Simulation summary

HSE06 run on MnPt2Sb (I4/mmm) finished: net moment = 1.00 μB/atom
PBEsol run on RuNi8 (I4/mmm) finished: density = 9.780 g/cm³, mean distance to the nearest neighbour = 2.462 Å, lattice constant a = 7.435 Å, lattice constant c = 3.506 Å, mean distance from the Ni site to its 12 nearest neighbours = 2.477 Å
HSE12 run on samarium arsenate (SmAsO4) (I41/a), +0.8% isotropic strain within the (001) plane finished: largest spin moment on one atom = 4.974 μB, energy relative to the unstrained cell = 1.314 meV/atom, mean in-plane stress, positive in tension = 2.088 GPa
HSE06 run on TiRhCo2 (P4/mmm) (remark: doubtful: a missing or small moment may come from starting with too little spin, or none) finished: density of states within about 0.2 eV of the Fermi level = 0.476 states/eV per atom, mean Fermi velocity = 5.381 10⁵ m/s